According to RPBE//rev-vdW-DF2, the dissociation of cyclo[CH₂CH₂CH₂CH₂CH₂CH₂CH₂CH]* into cyclo[CH₂CH₂CH₂CH₂CH₂CH₂CHCH]* and H* on the Si-terminated IrSi(011) surface (axes b < a < c) (remark: not checked against measurements) has a reaction energy E_rxn, non-interacting separate adsorbates of 0.52 eV. According to a collision-limit estimate on ωB97M-V//PBE0-D3(BJ), the gas-phase reaction B(vinyl)Cl2 → BCl2 + vinyl (remark: not checked against measurements) has a maximum possible log10 k∞ at 200 °C, k∞ in s⁻¹ of -35.2, a maximum possible log10 k∞ at 300 °C, k∞ in s⁻¹ of -25.7 and a maximum possible log10 k∞ at 400 °C, k∞ in s⁻¹ of -19.1. At the r2SCAN+rVV10 on rev-vdW-DF2 geometries level, an ordered monolayer of the thiol C4H10S (R-SH → RS* + H*, R = butyl, H* on a surface anion) on bare (101)-oriented anatase TiO₂ substrate (remark: not checked against measurements; a small difference, which magnifies errors; at one density or more, protons moved, so the layer isn't quite the equation's product) shows an energy change per molecule added on taking the packing density from 2.58 to 3.45 per nm² (negative if energy is released) of -0.9 eV and an energy change per molecule added on taking the packing density from 3.45 to 5.17 per nm² (negative if energy is released) of -1.1 eV. According to ωB97M-V//ωB97X-D3(BJ), the gas-phase dissociation Si(vinyl)2⁺ → Si(vinyl)⁺ + C2H3 (remark: not checked against measurements) has an energy change on dissociation at 0 K of 2.53 eV. At the r2SCAN+rVV10 level, the reaction MgH2* → Mg vacancy + MgH2(g) at a top Mg atom (originally bonded to 5 F) on MgF₂(110) surface (1.58 nm² cell) (remark: not checked against measurements) shows a ΔE_des of the etch product of 4.47 eV. At the HSE06 ΔSCF on r2SCAN geometries level, an O atom (of a hydroxyl; neighbours Zn at 1.94 Å (which has 4 O), Ga at 2.14 Å (5 O), In at 2.25 Å (4 O); H at 1.001 Å; 1.0 Å from the defect) at interstitial H (charge -1; as a hydroxyl; nearest metals Zn at 2.4 Å, Ga at 2.5 Å, Ga at 2.6 Å, In at 2.8 Å and Ga at 2.8 Å) in amorphous 2:1:2 indium-gallium-zinc oxide (remark: a learned potential made the glass; the structure isn't a minimum in HSE06; it may ionize in a larger cell; metals trap two of the electrons, and in HSE06 such forms are almost never as stable as charge +1; includes a lasting rearrangement of the glass; without the cell's charged background, about 0.2 eV higher per unit of positive charge) shows an O 1s core-level shift (CLS) from the mean O binding energy in the pristine film of 0.74 eV. According to r2SCAN+rVV10, the band of the bend of OH bonded to two Hf (the lower in wavenumber of 2 such; 2 modes per cell) at the reacting site before the step O-H* + MoO2Cl2 → O-MoO2Cl* + HCl on hydroxylated (1̄11) face of monoclinic-phase HfO₂ with singly coordinated OH at 2.3 nm⁻² and bridging OH at 2.3 nm⁻² (1.3 nm² cell) (remark: such values missed their lab check in r2SCAN+rVV10) has a harmonic wavenumber of the lowest mode in the band of 923 cm-1 and a maximum harmonic wavenumber among the band's modes of 943 cm-1. According to B2GP-PLYP-D3(BJ)//ωB97X-D3(BJ), the gas-phase dissociative electron attachment e⁻ + SiHMe(OEt)2 → SiH(OEt)2⁻ + CH3 (remark: not checked against measurements) has a 0 K thermochemical threshold energy of 2.76 eV. According to r2SCAN on r2SCAN+rVV10 geometries, a Ge atom (bonded to 2 O and N) of gaseous bis(1-dimethylamino-2-methyl-2-propoxo)germanium (Ge(dmamp)2) (isolated molecule) has an initial-state Bader charge of Ge (no core hole) of 1.20 e and a net Bader charge of the core-ionized germanium atom, core-hole charge included of 1.56 e. According to r2SCAN meta-GGA, an O atom (bonded to 2 In and 2 Zn at 2.01 to 2.12 Å) in amorphous 1:1:2 indium-gallium-zinc oxide (defect-free, quenched sample 6) (remark: such values missed their lab check; a learned potential made the glass) has a ¹⁷O quadrupolar coupling constant C_Q of 2.05 MHz and an asymmetry parameter of the nuclear quadrupole interaction of 0.72. At the HSE06 hybrid DFT level, germanium substituting for silicon next to nitrogen substituting for oxygen in low quartz (silica) (charge +1, spin 1, about C1 symmetry, nucleus: Ge with 3 O at 1.70 to 1.71 Å and 1 N at 1.90 Å, part of the defect, 1.9 Å from the atom with the most spin) (remark: the isotropic part lacks core polarization) shows a ⁷³Ge principal hyperfine coupling constant of smallest magnitude of 9.11 MHz, a ⁷³Ge A-tensor principal component (second largest in magnitude) of 9.39 MHz and a principal ⁷³Ge HFCC of greatest magnitude of 10.4 MHz. At the r2SCAN + defect scattering theory level, off-center C on Au's site in AuAl (P21/m) (the 2e Au site whose nearest neighbor is Al at 2.61 Å, cell with β = 92°) (remark: not checked against measurements; a host atom left its site as it relaxed; may depend on the cell's size) shows an orientationally averaged specific residual resistivity (dilute limit) of 29.2 μΩ cm per at.%, a specific residual resistivity along the a axis (dilute limit) of 44.1 μΩ cm per at.%, a Δρ_0,b/c in the dilute limit of 27.3 μΩ cm per at.% and a residual resistivity increase per at.% of defects along [001], dilute limit of 16.1 μΩ cm per at.%. According to LAK on r2SCAN geometries, an In atom (bonded to 6 O; 3.91 Å from the defect) at interstitial H (charge +1; as a hydroxyl; nearest metals Ga at 2.4 Å, Zn at 2.5 Å, Ga at 2.5 Å, Ga at 2.8 Å and In at 2.9 Å) in amorphous 2:2:1 indium-gallium-zinc oxide (remark: such values missed their lab check, which had only other elements; a learned potential made the glass; includes a lasting rearrangement of the glass; the sign means little, as η is near 1) has a ¹¹⁵In NMR quadrupolar coupling parameter C_Q of -117 MHz. At the HSE06 (partly with r2SCAN force constants) + T-matrix and Boltzmann transport level, Sb on Ge's site in diamond-cubic Ge (Fd-3m) (charge +1, no free-carrier scattering, 1e20 defects/cm³) (remark: the same calculation in r2SCAN missed its lab check on dopants that give free carriers) shows a κ_L at 200 K of 81.6 W m-1 K-1, a κ_L at 400 K of 41.2 W m-1 K-1 and a κ_L at 600 K of 27.5 W m-1 K-1. According to PBEsol on HSE06 geometries, O on N's site in Si2N2O (Cmc21) (charge 0, spin 1/2, about C1 symmetry, nucleus: O with 2 Si at 1.62 Å, 3.78 Å from the atom with the most spin) (remark: this charge is never the stable one) has an isotropic ¹⁷O hyperfine constant A_iso of -3.93 MHz, an A_dip(¹⁷O) (A∥ = A_iso + 2A_dip) of -0.22 MHz, a ¹⁷O quadrupole coupling constant of -4.95 MHz and a Voronoi spin population of the atom of 0.002 electrons. At the r2SCAN meta-GGA level, polar orthorhombic (Pca21) ZrO₂ with Sr on 3.12% of the cation sites and compensating vacancies on 1.56% of the O sites (clamped to the polar phase's (111) plane at 0% biaxial strain, in its own lowest orientation, one quasi-random Zr31SrO63 cell) (remark: not checked against measurements) shows a relative energy with respect to the ferroelectric Pca2_1 film of 0.0 meV per formula unit.